DFT results

r2SCAN+rVV10 and r2SCAN run on CdTe [P6_422, No. 181] finished: position of the strongest Raman peak = 152 1/cm, Raman peak area percent (strongest line) = 45, Raman efficiency dS/dΩ of the most intense line = 1200 ×10⁻⁹ per cm per sr, Raman scattering efficiency integrated over the whole spectrum = 2600 ×10⁻⁹ per cm per sr, ⟨ε_∞⟩ = 9.92 [experiment: CdTe (F-43m): electronic permittivity 7.05 (300 K)]
r2SCAN run on Y2CS [R-3m, No. 166] finished: rms atomic displacement of yttrium per Cartesian direction at 0 K = 0.036 Å, rms atomic displacement of carbon per Cartesian direction at 0 K = 0.061 Å, rms atomic displacement of sulfur per Cartesian direction at 0 K = 0.048 Å
r2SCAN run on VCr3AlS8 [R3m, No. 160] finished: root-mean-square displacement of aluminum along the c axis at 298 K = 0.078 Å, u_rms of Al perpendicular to c at 298 K = 0.081 Å, root-mean-square displacement of chromium along the c axis at 298 K = 0.079 Å, u_rms of Cr perpendicular to c at 298 K = 0.079 Å, root-mean-square displacement of vanadium along the c axis at 298 K = 0.077 Å, u_rms of V perpendicular to c at 298 K = 0.093 Å
r2SCAN run on Y2CaO4 [Cmcm, No. 63] finished: static relative permittivity = 26.6
r2SCAN+rVV10 run on V2P4S13 [P-1] finished: rms atomic displacement of vanadium per Cartesian direction at 298 K = 0.117 Å, rms atomic displacement of phosphorus per Cartesian direction at 298 K = 0.123 Å, rms atomic displacement of sulfur per Cartesian direction at 298 K = 0.142 Å
r2SCAN run on chalcopyrite-type NaPN2 finished: vibrational free energy at 50 K = 95 meV per atom, vibrational free energy at 100 K = 95 meV per atom, vibrational free energy at 200 K = 89 meV per atom, vibrational free energy at 298 K = 77 meV per atom, vibrational free energy at 600 K = 11 meV per atom, vibrational free energy at 1000 K = -127 meV per atom
r2SCAN run on In3S4 [Fd-3m, No. 227] finished: first moment of the normalized indium partial phonon density of states = 104 1/cm, first moment of the normalized sulfur partial phonon density of states = 198 1/cm
r2SCAN+U and HSE06 run on CrY3O6 [R-3, No. 148] finished: static relative permittivity = 11.7